Computed values

formula & symmetry & theory & remark & maximum zone-center phonon frequency (no LO-TO splitting) [cm⁻¹] \\
\hline
ZnAl$_4$As$_4$Se & R3m & DFT (PBEsol) & without LO-TO splitting & 381 \\
Cd$_2$HgZn$_2$S$_5$ & Cm & DFT (PBEsol) & without LO-TO splitting & 317 \\
MgPd$_6$Ag$_5$ & Cmmm & DFT (PBEsol) & without LO-TO splitting & 253 \\
Fe$_3$CoNi & P4mm & SevenNet-0 (machine-learned potential) & without LO-TO splitting & 280 \\
Y$_2$LuScO$_6$ & P$\bar{6}$m2 & DFT (PBEsol) & without LO-TO splitting & 648 \\
Zn$_2$GaPN$_4$ & I$\bar{4}$ & DFT (PBEsol) & without LO-TO splitting & 865 \\
Sr6GeN2 & C2/m & PET-OMat-S (machine-learned potential) & without LO-TO splitting & 331 \\
CaNi$_2$Cu$_4$ & I4/mmm & DFT (PBEsol) & without LO-TO splitting & 290 \\